Simulation summary

Crystal, System, Method, Remark, Projectile's kinetic energy [eV]
initially clean buckled-dimer Si(100)-p(2×2) with 10.2 Cl atoms added per nm², "one impact of a neutral 15 eV Ar atom, θi = 0°, b = 1.55 Å from Cl at −0.7 Å and 1.81 Å from Cl at −1.9 Å relative to the top, T_slab = 0 K, at max force on the projectile", r²SCAN molecular dynamics, "the total energy wasn't well conserved; one trajectory, not a mean", 10.14